Calculated properties

Compound & Space group & Functional & ΔH$_f$ [eV/atom] & measured \\
\hline
Zr3Br2Cl4 & P3m1 & r²SCAN+D3(BJ) & -1.89 & - \\
PdLa & P6$_3$/mmc & LDA & -0.70 & PdLa (Cmcm): formation enthalpy = -150 kJ/mol (298 K, high temperature calorimetry) \\
Ni3AuIn2 & P6/mmm & r2SCAN & -0.05 & - \\
HfFePb & Pnma & PET-OMat-S (machine-learned potential) & 0.15 & - \\
PbZnNi$_6$ & P-6m2 & MACE-MPA-0 (machine-learned potential) & 0.05 & - \\
Fe3Pt2Pd3 & P-4m2 & SevenNet-l3i5 (machine-learned potential) & -0.07 & - \\
TiIrCuIn & F-43m & r2SCAN & -0.42 & - \\
Pt$_2$SrBaO$_6$ & P3m1 & SevenNet-l3i5 (machine-learned potential) & -1.46 & - \\